Simulation summary

* hafnium(III) nitride in No. 225, Pt impurity, rich limits set by the pure elements or spontaneous vacancies, ignoring other compounds: DFT (r2SCAN) (remark: this method missed its lab check) activation energy for Hf-vacancy-mediated diffusion at equilibrium under Hf-rich conditions, referenced to the most stable site 5.20 eV, equilibrium E_a for N-vacancy-assisted diffusion from the ground-state site, Hf-rich 3.25 eV, equilibrium E_a for Hf-vacancy-assisted diffusion from the ground-state site, N-rich 2.95 eV, activation energy for N-vacancy-mediated diffusion at equilibrium under N-rich conditions, referenced to the most stable site 4.53 eV
* bare NiSi (010) substrate (Pnma axes, b < a, c), F atom (bonded to Si of the surface) of reacted SiF2 (split into FSi (on Ni and Si) and F (on Si)), coverage 0.89 per nm²: PBEsol ΔSCF on r²SCAN+rVV10 geometries (remark: not checked against measurements; the thin slab distorts; the surface is metastable, as it has a lower form; other products may be lower) chemical shift of the fluorine 1s binding energy relative to fluorine bonded to silicon in SiF₂ vapour, corrected by adding the work function of the adsorbate-free surface -3.41 eV
* A-lanthanum sesquioxide, Al substitutional on La, in its lowest form at each charge: DD-r²SCAN (remark: not checked against measurements) relaxation volume of the defect with charge 0 -4.3 Å^3, strain derivative of the formation energy in charge state 0 under tensile biaxial strain in the (001) plane 239 meV/%, ∂E_form/∂ε for [100] uniaxial loading with free lateral relaxation, tensile strain positive, charge 0 46 meV/%
* *CNH₂ → *CNH + *H over Ru(101̄5): optB88-vdW//rev-vdW-DF2 (remark: the same calculation in rev-vdW-DF2 missed its lab check) E_TS − E_IS, with the adsorbed reactant as initial state 0.83 eV
* ZnCl + rearranged NiPr₂⁺ + 2e⁻ channel in the electron ionization of gas-phase ZnCl(NiPr₂): ωB97M-V//ωB97X-D3(BJ) (remark: not checked against measurements) thermodynamic threshold energy at 0 K 8.12 eV
* amorphous InGaZnO4 with 6.9 OH per nm², reaction O-H* + HfCl4 → O-HfCl3* + HCl at a full inhibitor layer of (dimethylamino)trimethylsilane (bound by SiMe3(NMe2) + H* → SiC3H9* + C2H7N; 3.4 per nm²), 1.16 nm² cell, gas at 10 Pa: transition-state theory on r²SCAN+rVV10 (remark: not checked against measurements; a product has no bond to the surface, and might desorb; a surface atom is drawn up, over an unknown barrier; from a constrained structure, not a true saddle; one patch of a glass that a learned potential made; the slab has a lower form; the true top may be higher; with estimated vibrations) log10 of the net rate per site in s⁻¹ at 150 °C, ignoring competing reactions -16.3, log10 of the net rate per site in s⁻¹ at 250 °C, ignoring competing reactions -13.5, log10 of the net rate per site in s⁻¹ at 350 °C, ignoring competing reactions -11.7
* beta-Si3N4 in P63/m, interstitial Si, charge -2, atom: Si with 2 N at 2.21 to 2.54 Å and 4 Si at 2.37 to 2.61 Å, part of the defect: PBEsol ΔSCF on r²SCAN geometries (remark: such values missed their lab check; the frozen core may make Si's shifts 10 to 20% too large) Si 2p core-level shift (CLS) referenced to the ideal bulk crystal -4.93 eV
* amorphous Ga₂O₃, interstitial H (charge -1): DFT (r2SCAN) (remark: not checked against measurements; a learned potential made the glass; without the cell's charged background, about 0.2 eV higher per unit of positive charge; with the core hole its sign may differ; some sites aren't minima in HSE06; some sites include a lasting rearrangement of the glass; most sites probably have a lower form) mean of 16 per-site averages of the initial-state O 1s XPS binding energy shift for oxygen within 4 Å of the defect, with respect to the same atoms in its absence -0.14 eV, initial-state O 1s BE shift (avg. over O within 4 Å of the defect vs. same atoms without it, min. of 16 sites) -0.28 eV, initial-state chemical shift of the O 1s binding energy (average for neighbouring O atoms up to 4 Å from the defect, relative to their own defect-free values, upper end of the range over 16 sites) 0.13 eV